Compound, Symmetry, Method, Remark, Result
RbBa2TaO5, No. 71, PBEsol, -, shear modulus (Hill average) 35.97 GPa; Young's modulus (Hill average) 95.28 GPa; Poisson's ratio (Hill average) 0.325; longitudinal speed of sound in a polycrystal 4.593 km/s; transverse speed of sound in a polycrystal 2.341 km/s
Y6CrIn2N3, C2/m, MACE-MPA-0 (machine-learned potential), -, shear modulus (Hill average) 42.59 GPa; Young's modulus (Hill average) 107.9 GPa; highest zone-centre vibration of the computed cell 389.3 cm⁻¹; energy of mixing from Y2InN and Y2CrN in the R-3m structure -43.73 meV/atom; Poisson's ratio (Hill average) 0.267; longitudinal speed of sound in a polycrystal 4.841 km/s
Ca2AlVO6, No. 225, PET-MAD-S 1.6 (machine-learned potential), -, shear modulus (Hill average) 122.1 GPa; Young's modulus (Hill average) 302.9 GPa; elastic constant C11 340.6 GPa; elastic constant C12 121.1 GPa; elastic constant C44 131.1 GPa; Poisson's ratio (Hill average) 0.240
Nb2WAlC2, No. 186, PET-OMAD-S (machine-learned potential), -, shear modulus (Hill average) 117.4 GPa; Young's modulus (Hill average) 295.4 GPa; elastic constant C11 330.1 GPa; elastic constant C12 122.3 GPa; elastic constant C13 147.7 GPa; elastic constant C33 337.0 GPa
SrCd2Br5Cl, No. 8, PBEsol, -, shear modulus (Hill average) 4.87 GPa; Young's modulus (Hill average) 12.33 GPa; Poisson's ratio (Hill average) 0.266; longitudinal speed of sound in a polycrystal 1.879 km/s; transverse speed of sound in a polycrystal 1.061 km/s
Cd5HgSe4Te2, No. 156, SevenNet-0 (machine-learned potential), -, shear modulus (Hill average) 9.74 GPa; Young's modulus (Hill average) 26.99 GPa; elastic constant C11 50.51 GPa; elastic constant C12 34.04 GPa; elastic constant C13 30.40 GPa; elastic constant C33 61.55 GPa
ZrMgSi, No. 187, PET-OMAD-S (machine-learned potential), doubtful: it relaxed to a cell whose proportions differ from the given one's by over 8%, shear modulus (Hill average) 55.73 GPa; Young's modulus (Hill average) 140.6 GPa; elastic constant C11 176.8 GPa; elastic constant C12 64.65 GPa; elastic constant C13 71.08 GPa; elastic constant C33 126.4 GPa
Sr3Ca3GeO8, C2/m, SevenNet-0+D3(BJ) (machine-learned potential), -, shear modulus (Hill average) 56.18 GPa; Young's modulus (Hill average) 141.5 GPa; highest zone-centre vibration of the computed cell 522.6 cm⁻¹; energy of mixing from Ca6GeO8 and Sr6GeO8 in the Fm-3m structure 30.05 meV/atom; Poisson's ratio (Hill average) 0.260; longitudinal speed of sound in a polycrystal 6.411 km/s